First-principles data

tetragonal barium iron arsenide ([110] axis strained uniaxially by +2%) was studied in PBE (remark: doubtful), where its unit cell dimension a equals 4.003 Å, its unit cell dimension c equals 12.44 Å, its crystallographic density D_x equals 6.649 g/cm³, its avg. NN distance r_NN equals 2.541 Å, its minimum first-shell distance around As equals 2.326 Å and its distance from arsenic to the furthest atom in its first coordination sphere equals 2.326 Å. Experiment gives unstrained BaFe2As2 (tetragonal, I4/mmm) a = 3.96, c = 12.99 Å (298 K).

Within PBE, Pb4SeSTe2 (P2/m) is found to have a compression modulus of 44 GPa.

Within PBEsol, NaIn3 (Pm-3m) (remark: doubtful) is found to have a DOS within ~0.2 eV of E_F of 0.499 states/eV per atom and an average band velocity magnitude at E_F of 10.06 10⁵ m/s.

A free-standing 2D crystal of GaSe (gallium monoselenide) was studied in MACE-MPA-0 (machine-learned potential), where its in-plane ⟨Y_2D⟩ equals 63.66 N/m.

Within PBE, Ba2NbTaO6 (P4/mmm) is found to have a DOS within ~0.2 eV of E_F of 0.248 states/eV per atom.

Within GFN1-xTB (tight binding), Pb6SSe2Te3 (C2) (under biaxial strain of +1.6% in the (100) plane) is found to have an atomic volume of 27.7 Å^3/atom.

Within PBE, Zn4Se3Te (Cm) is found to have an average electron effective mass of 0.08 m0.

Within PBEsol, ScCu2InO4 (P312) is found to have a crystallographic density D_x of 5.523 g/cm³, an avg. NN distance r_NN of 1.902 Å, a unit cell dimension a of 5.652 Å, a unit cell dimension c of 11.44 Å and an avg. NN distance at the In site (6 neighbors) of 2.182 Å.

Pb2TiSnO6 (Pmm2) (at p = 4 GPa) was studied in HSEsol, where its theoretical E_gap equals 3.55 eV.

Mg3Sb2P4 (P-43m) was studied in PBE (remark: doubtful: it includes the strain energy of another functional's geometry), where its ΔE_f equals -0.09 eV/atom.

Al3Ti2N3O4 (I-4m2) was studied in SevenNet-l3i5 (machine-learned potential) (remark: without LO-TO splitting), where its highest Γ-point phonon frequency equals 942 1/cm.

γ-tungstia ((001) in-plane biaxial strain of +4.5%, no out-of-plane cell relaxation) was studied in PET-OMat-S (machine-learned potential) (remark: doubtful), where its strain energy E_s equals 56.72 meV/atom and its direction-averaged in-plane stress σ_ip (positive for tension) equals 10.70 GPa.